First-principles data

an O vacancy near the interface of amorphous SiO2 on amorphous InGaZnO4, 3.0 Å into the amorphous SiO2 from interface 2, at a site bonded to 2 Si by HSE06 (remark: one site in one model; this method missed its lab check) -> isotropic 29Si hyperfine parameter at the most spin-polarized atom in charge state +1 -1097.7 MHz
α-cristobalite SiO2(101) with OSiMe3 and OH coverages of 2.4 and 2.4 nm⁻², surface Si atom (bonded to O and 2 C, and to O of the adsorbate; 1.3 Å below the adsorbate-free surface's top heavy atom) beside reacted MeCHO (turned into C3H7O (with CH3 from the slab, on Si)), surface coverage 0.61 nm⁻² by r2SCAN ΔSCF on r2SCAN+rVV10 geometries (remark: its lab check passed, but had no case like this; one of several forms of this termination; other products may be lower) -> Si 2p3/2 core ionization energy (relative to the vacuum level of the surface with no adsorbate, calibrated using one experimental peak) 106.54 eV, Si 2p3/2 chemical shift referenced to the substrate's own Si 2p3/2 line -1.31 eV, initial-state Si 2p3/2 chemical shift referenced to the substrate signal -1.12 eV, Si 2p3/2 core-level shift from the substrate line (final-state part only) -0.19 eV
MgO, vacant Mg site (Vac(Mg)), charge 0, spin 1, about D4h symmetry, nucleus: Mg with 6 O at 2.04 to 2.14 Å, 2.14 Å from the atom with the most spin, mean of 8 alike by HSE06 (remark: HSE06, which gave the structure, may spread the hole too far; the isotropic part lacks core polarization) -> isotropic HFCC of magnesium-25 1.14 MHz, b(²⁵Mg) = (A∥ − a)/2 -0.11 MHz
the aqueous cleavage of the Ga-O bond of GaF2(H2O)-OGa(OH)2(H2O) (a cluster model of Ga2O3) by H3PO4, 3 further explicit waters, etchant at 1 mol/L, a path on which the metal first binds the new group by PBE0-D3(BJ)/SMD//B3LYP-D4 (remark: this method missed its lab check; the metal has fewer neighbors than in many solids, so may react far more easily than its film; the metal may hold too few waters; ωB97M-V's barriers on metals are below measured ones; forms with a further bridge, which can be much lower, were left out) -> Gibbs free energy of activation ΔG‡ at 25 °C for the greatest climb from the reactants or any previously reached minimum 36.3 kJ mol⁻¹, lg(k/s⁻¹) per bond from Eyring theory at 25 °C and c(etchant) = 1 mol/L 6.4
a-In–Ga–Zn–O with cation ratio In:Ga:Zn = 5:1:6, Zn atom (bonded to 5 O; 3.90 Å from the defect) at an O vacancy holding one H (charge -1; as H on metal; the missing O was bonded to 1 In, 1 Ga and 1 Zn; nearest metals Ga at 1.6 Å, In at 2.2 Å, Zn at 2.9 Å, In at 3.3 Å and In at 3.5 Å) by r2SCAN (remark: such values missed their lab check; a learned potential made the glass; it may ionize in a larger cell; metals trap two of the electrons, and in HSE06 such forms are almost never as stable as charge +1) -> C_Q(⁶⁷Zn) -12.9 MHz, asymmetry ηQ of the quadrupole coupling tensor 0.38
an O vacancy in amorphous In-Ga-Zn oxide (In:Ga:Zn = 2:3:1), 174-atom sample no. 1 by DD-PBE0 + transition-state theory with r2SCAN prefactors (remark: a learned potential made the glass; not checked against measurements) -> activation energy Ea for diffusion of the defect with charge +2 between 100 and 400 °C 1.66 eV, log10 D0 (cm²/s), q = +2, 100–400 °C -1.0
the aqueous cleavage of the Hf-N bond of Hf(OH)3-NHHf(OH)3 (a cluster model of the oxidised surface of a nitride of Hf) by H2O2 (keeping its O-O bond), 3 further explicit waters, etchant at 1 mol/L, a path on which the metal first binds the new group by LC-ωPBE-D3(BJ)/SMD//B3LYP-D4 (remark: this method missed its lab check; the change with temperature is unreliable; the metal has fewer neighbors than in many solids, so may react far more easily than its film; the metal may hold too few waters; ωB97M-V's barriers on metals are below measured ones; forms with a further bridge, which can be much lower, were left out) -> lg(k/s⁻¹) per bond from Eyring theory at 80 °C and c(etchant) = 1 mol/L 3.5
gas-phase ion-pair formation e⁻ + SiHMe(OEt) → SiMe(OEt)⁺ + H⁻ + e⁻ by CCSD(T)//ωB97X-D3(BJ) (remark: not checked against measurements) -> thermochemical threshold at 0 K 9.41 eV
H-precovered GaN(0001), reaction H* + H* → H2(g) (recombinative desorption) at two neighbouring top atoms (Al-H and Ga-H), θ_H = 0.75 ML, cell area 1.05 nm² by HSE06-D3(BJ)//r2SCAN+rVV10 (remark: not checked against measurements) -> net reaction energy to the desorbed, separated products 2.44 eV, pre-desorption reaction energy (to adsorbed products) 2.08 eV, energy required to desorb the gaseous product 0.36 eV
c-In2O3, Si–vacancy pair moving on the In sublattice, path: the lowest for long-range travel, charge -2 by r2SCAN (remark: a rival form or path lies close; not checked against measurements) -> ΔVm (> 0 if the migration barrier rises under compression) -10.6 Å3, minimum ∂Em/∂ε_biax over orientations, (001) plane, tensile strain positive -9 meV/%, strain derivative of the migration barrier for biaxial strain in the (001) plane (tensile positive), maximum over orientations 240 meV/%, (∂Em/∂ε)_min over orientations, uniaxial stress along [110], tension positive -7 meV/%, upper limit over orientations of the slope of hopping barrier versus tensile strain, uniaxial loading along [110] 98 meV/%
Al2O3 (space group #167), corundum phase, relaxed shear deformation on the (0001) plane in the [-1100] direction by r2SCAN (remark: past the first instability in r2SCAN) -> normal strain εn across the shear plane at γ = 21% 3.0 %, normal strain εn across the shear plane at γ = 22.8% 3.5 %, normal strain εn across the shear plane at γ = 24.5% 4.1 %
Si2Ti (space group #63), F interstitial (F(i)), p(F2) = 1 bar, compound formation neglected by RPBE on rescaled r2SCAN geometries (remark: not checked against measurements) -> log10 of the fluorine solubility (atoms per host atom) at 100 °C -14.9, log10 of the fluorine solubility (atoms per host atom) at 400 °C -10.2, log10 of the fluorine solubility (atoms per host atom) at 800 °C -7.9